Compound; Case; Functional; Remark; Result
AlN; Hf–Zr defect pair (Hf_Al–Zr_Al), charge 0, spin 1, about Cs symmetry, nucleus: Al with 4 N at 1.86 to 1.90 Å, 3.2 Å from the atom with the most spin, mean of 2 alike; r²SCAN on HSE06 geometries; "the ground state is unsure; the sign means little, as η is near 1"; quadrupole coupling eQVzz/h of ²⁷Al 2.34 MHz
sapphire (Al2O3); Mn atom occupying an Al lattice site, charge -1, spin 5/2, about C3 symmetry, nucleus: Al with 6 O at 1.90 to 1.93 Å, 2.76 Å from the atom with the most spin; PBEsol on HSE06 geometries; -; "quadrupole coupling eQVzz/h of ²⁷Al 1.19 MHz; net spin on the atom (in its Voronoi cell) 0.001 electrons"